Simulation summary

[MACE-MPA-0 (machine-learned potential)] Hf4GaC3 (P63/mmc), Si substituting for C (site 2 of 2), 1 in 18: substitution energy = 2.90 eV
[rVV10] SeV2 (P4/nmm), freestanding sheet, 2-layer stack: density of states within about 0.2 eV of the Fermi level = 0.877 states/eV per atom
[DFT (PBEsol)] Cl6InRb2Sc (R-3), Vac_{Cl}⁰, supercell of 30 atoms: net spin moment of the cell = 1 μB, largest spin moment on one atom = 0.227 μB
[HSEsol] ScIn2GaN4 (C2/m): calculated smallest direct gap = 2.364 eV
[PET-OMat-S (machine-learned potential)] Nb2Fe (I4/mcm): volume = 15.9 Å³/atom
[r2SCAN meta-GGA] BeSb2Sn (I-42d): calculated band gap = 0.29 eV
[DFT (PBEsol)] CoFeSb2Ti2 (R3m): bulk modulus = 149 GPa
[HSE06 hybrid DFT] GeLa (Cmcm): density of states within about 0.2 eV of the Fermi level = 0.540 states/eV per atom
[optB88-vdW] HfS2Se2Ta (P3m1), Cl_{S} (next to 3 Hf), on 1 of 8 sublattice sites (remark: doubtful: it includes the strain energy of another functional's geometry): substitution energy = 0.02 eV
[r2SCAN meta-GGA] Mn3Al9Si (P63/mmc), V substituting for Mn, 1 in 6 (remark: doubtful: the moment doesn't fit the electron count, so bands are partly filled on this k-mesh): net spin moment of the cell = 8.515 μB, largest spin moment on one atom = 2.049 μB
[HSE06 hybrid DFT] Ba2Se3Zn (Pnma), Se_{i}⁰, supercell of 48 atoms: calculated widest gap near the Fermi level = 1.966 eV, calculated gap between filled and empty levels = 1.966 eV
[r²SCAN+SOC] Cu3InSn4Sr2 (P-4m2), Zn_{Cu} (5-fold site), on 1 of 12 sublattice sites (remark: doubtful: it includes the strain energy of another functional's geometry): substitution energy = -0.04 eV
[r2SCAN meta-GGA] Pd2Sc2Sn (P4/mbm), (100) surface plane, 11.2 Å slab: density of states within about 0.2 eV of the Fermi level = 0.498 states/eV per atom
[HSE06 hybrid DFT] As2Ba2Mg (Cmc21): calculated smallest direct gap = 1.524 eV
[r2SCAN meta-GGA] As4Ga8P3Sb (Pm), Vac_{Ga}⁰ (site 3 of 8), supercell of 32 atoms: mean outward shift of the defect site's first shell of neighbours = -0.242 Å, largest shift of a host atom = 0.747 Å
[DFT (PBEsol)] Mo8NbSi6V (C2), Nb_{Mo}⁰, supercell of 32 atoms: density of states within about 0.4 eV of the Fermi level = 0.613 states/eV per atom
[DFT-LDA] Rb2NaRuF6 (Fm-3m), neutral F interstitial, 30-atom cell: density of states within about 0.4 eV of the Fermi level = 0.375 states/eV per atom, spin polarisation near the Fermi level = -60.41 %, net spin moment of the cell = 2.014 μB, largest spin moment on one atom = 0.793 μB
[SevenNet-0 (machine-learned potential)] Ca2Hf3Ir4Zr (C222): formation energy = -0.68 eV/atom
[HSE06 hybrid DFT] H6MgSr2 (P-3m1): formation energy = -0.48 eV/atom
[r2SCAN meta-GGA] Si4C3Ge (Pm), neutral C-on-Si antisite (next to 3 C and 1 Ge), 32-atom cell (remark: doubtful: a reported test of magnetic order or of stability may not show what is said of it): mean outward shift of the defect site's first shell of neighbours = -0.233 Å, largest shift of a host atom = 1.238 Å
[r2SCAN meta-GGA] AlB2-type B2Ta (P6/mmm), Hf_{Ta}, on 1 of 8 sublattice sites: density of states within about 0.4 eV of the Fermi level = 0.294 states/eV per atom
[r2SCAN meta-GGA] ordered Mg0.125Cd0.875Te (Cm), S_{Te} (site 3 of 8), on 1 of 24 sublattice sites: lattice constant a = 7.984 Å, lattice constant b = 4.610 Å, lattice constant c = 30.20 Å, mean distance from the doped site to its 4 nearest neighbours = 2.599 Å, change in volume per atom = -1.331 %
[r²SCAN+rVV10] BiGaO3 (Pmc21): formation energy = -1.73 eV/atom
[DFT (PBEsol)] Al3Ga2InSb6 (Cm), Ge_{Ga} (site 2 of 2), on 1 of 6 sublattice sites: calculated gap between filled and empty levels = 0.000 eV